Calculations on a Zn atom (bonded to 4 O; 2.56 Å from the defect) at interstitial H (charge -1; as H on metal; nearest metals Ga at 1.7 Å, Zn at 1.8 Å, Zn at 2.6 Å, In at 3.0 Å and Ga at 3.1 Å) in amorphous InGaZnO4 (cooled at 270 K/ps) with HSE06 on r2SCAN geometries (remark: such values missed their lab check; a learned potential made the glass; usually not the lowest form at this charge) yield a C_Q(⁶⁷Zn) of 15.8 MHz.